Simulation summary

crystal & symmetry & case & method & remark & result \\
\hline
4H-SiC & P6_3mc & complex formed by silicon-site arsenic and a missing silicon atom, on the hexagonal site of Si and the quasi-cubic site of Si, net spin 2 μB at charge +1 and 3 μB at charge 0, in a metastable form at charge +1 & r2SCAN meta-GGA & the same atoms are lower as another defect; may be a broken-symmetry spin state; the spin is unsure; such barriers missed their lab check, and real ones can be far lower & E_b,p (classical, CC diagram, q = 0 before capture) 0.02 eV; Marcus barrier for hole capture in charge state 0 0.02 eV \\
diamond cubic Si & Fd-3m & C on Si's site next to S on Si's site, net spin 1 μB at charge +1 and 0 μB at charge 0 & HSE06 + one-dimensional multiphonon theory & from an extrapolated curve; other routes probably dominate; such values missed their lab check badly, and real capture can be far faster & direct multiphonon hole capture cross-section at 300 K, charge state 0 2.2e-16 cm²; direct multiphonon hole capture cross-section at 150 K, charge state 0 1.2e-16 cm²; direct multiphonon hole capture cross-section at 450 K, charge state 0 4.3e-16 cm²; hole capture coefficient C_p at 300 K by direct multiphonon capture, initial charge state 0 3.4e-09 cm³/s; thermal activation energy of σ_p near 300 K, hole capture by the defect in charge state 0 0.04 eV \\
the reaction SiHSi* → SiH* + Si* on Rh(100) & - & - & RPBE//rev-vdW-DF2 & an adsorbate has partly split & intrinsic activation energy of the surface step, from the adsorbed reactant 1.06 eV \\
fluorinated m-HfO2(001) with 7.6 bridging F/nm² & - & F atom (bonded to Hf of the surface) of reacted MoF6 (split into F5Mo (on Hf and O) and F (on Hf)), coverage 0.95 per nm² & r2SCAN+rVV10 & one of several forms of this termination; the surface is metastable, as it has a lower form; other products may be lower & length of the F-Hf bond to the substrate 1.91 Å; vertical distance above the highest heavy atom of the adsorbate-free surface 0.8 Å \\
Mn-doped InGaZnO4 (R3m, 11.1% of Ga sites substituted, 1.4×10²¹ cm⁻³) & - & crystal with Ga and Zn in separate layers, periodic array of neutral dopants, at the undoped r2SCAN lattice, no spin-orbit coupling & LAK on r2SCAN geometries & not checked against measurements & zone-folding-corrected conduction-band group velocity relative to the undoped band's, at the Fermi level that one electron per dopant would give 0.97; spectral weight retained by the unfolded CB at the energy that one electron per dopant would fill it to 96 %; site-projected CB weight on Mn (at the filling level for 1 electron/dopant) 2.3 %; projected weight of the undoped conduction band on the atom to be replaced, at the level one electron per dopant would reach 1.9 % \\
c-In2O3 & - & complex formed by indium-site molybdenum and a fluorine interstitial defect, charge +1, spin 1/2, on the In site with 6 O at a mean 2.19 Å, about C1 symmetry, nucleus: O with 1 Mo at 1.94 Å and 3 In at 2.27 to 2.31 Å, 1.94 Å from the atom with the most spin & DD-PBE0 on HSE06 geometries & - & ¹⁷O A_iso -1.09 MHz; anisotropic ¹⁷O hyperfine coupling constant b (A∥ = a + 2b) -7.70 MHz; C_Q(¹⁷O) 2.84 MHz; Voronoi atomic spin population ρ 0.046 electrons \\
tetragonal Mo2N & I4_1/amd & free-standing (100) slab, 0.21 nm thick,, 1 atomic layer & PBEsol on rescaled r2SCAN geometries & - & N(E_F) 0.992 states/(eV atom) \\
the reaction CHC(C)O* → CCO* + CH* on Ir(100) & - & - & optB88-vdW//rev-vdW-DF2 & the same calculation in rev-vdW-DF2 missed its lab check & intrinsic activation energy of the surface step, from the adsorbed reactant 0.75 eV \\
aqueous [Ag(C2H3O2)2]⁻ ion & - & linear, singlet, ligand bound by 2 carboxyl O; ligand, in any protonation state: acetate & ωB97M-V/SMD//B3LYP-D4 with no outer waters & - & highest occupied molecular orbital (HOMO) energy -9.221 eV; ε_LUMO (orbital may be diffuse) 0.811 eV; Gibbs energy of solvation in a continuum solvent -235.8 kJ/mol; electric dipole moment with respect to the center of mass 0.84 D \\
amorphous Ga-Zn oxide (Ga:Zn = 5:1) & - & Zn atom (bonded to 5 O at 2.02 to 2.16 Å), defect-free, quenched sample 8 & LAK on r2SCAN geometries & such values missed their lab check; a learned potential made the glass & ⁶⁷Zn NQCC (C_Q) 11.8 MHz \\
In-Ga-Zn oxide (amorphous, 1:2:1 metal atomic ratio) & - & O atom (bonded to 1 In, 1 Ga and 1 Zn; 2.85 Å from the defect) at interstitial H (charge -1; as H on metal; nearest metals Ga at 1.6 Å, In at 2.1 Å, Zn at 2.9 Å, Zn at 3.4 Å and Zn at 3.4 Å) & LAK on r2SCAN geometries & such values missed their lab check; a learned potential made the glass; usually not the lowest form at this charge; includes a lasting rearrangement of the glass & ¹⁷O quadrupole coupling constant (C_Q) 4.73 MHz \\
reaction Hf(N(CH3)2)2CpN* + H* → Hf(N(CH3)2)CpN* + HN(CH3)2* on Hf/N-terminated HfN(100) & - & - & RPBE//rev-vdW-DF2 & this method puts whole depositions too far uphill & reaction energy with each species adsorbed separately 0.11 eV \\
CaMgSi2O6 with an amorphous structure & - & reaction Ca-O + NH3 → Ca-NH2 + H-O of one molecule with one Ca-O bond, at one 2.31 Å bond picked for a low transition state and for a low product, with the attacked Ca bonded to 6 O, and the leaving O to 1 Si and 2 Ca at angles of 108° and 132° to the bond & PBE0-D3(BJ) on r2SCAN+rVV10 geometries & barely checked against measurements; a learned potential made the glass; other bonds change too; probably about 0.2 eV too low, to judge by coupled cluster on molecules; the search is unsure in glasses with a metal; the attacked bond doesn't fully break & relative TS energy ΔE_TS (w.r.t. the gas-phase reactant and guest-free glass) 0.57 eV \\
Ir at the Σ13 (510)[001] symmetric tilt grain boundary in bcc Mo & - & one solute atom per 0.76 nm² & GGA-PBEsol & the same calculation in r2SCAN missed its lab check & minimum segregation energy over all sites, relative to a substitutional site in bulk Mo (negative if bound) -0.93 eV \\
N on O's site near the interface of amorphous Al2O3 on amorphous In3GaZn2O8 & - & 0.1 Å into the amorphous In3GaZn2O8 from interface 1, at a site bonded to 1 Al + 1 Ga + 1 In & r2SCAN meta-GGA & one site in one model; shallow levels aren't counted; includes a wider rearrangement of the stack; a more oxidized form may be more stable; its depth differs with its charge & lowest-formation-energy charge state with the Fermi level at the valence band edge of amorphous In3GaZn2O8 5 e; equilibrium defect charge in the n-type limit, E_F = E_C of amorphous In3GaZn2O8 -1 e \\
hexagonal TaN & P-62m & rhodium diffusing by the vacancy mechanism, on Ta's site, paired with a vacancy of Ta & r2SCAN meta-GGA & this method missed its lab check; may not be converged with the cell's size & activation energy of diffusion at a fixed vacancy concentration 3.50 eV \\